First-principles data

clean Ru(0001), surface Ru atom (bonded to 2 H and 9 Ru; level with the adsorbate-free surface's top heavy atom) beside reacted SiH3(NEt2) (split into C4H10NSi (on Ru) and 3 × H (on Ru)), coverage 0.99 × 10¹⁴ cm⁻² by r2SCAN+rVV10 (remark: other products may be lower) → shortest bond length Ru-H 1.90 Å, longest bond length Ru-H 1.92 Å, shortest bond length Ru-Ru 2.59 Å, longest bond length Ru-Ru 2.81 Å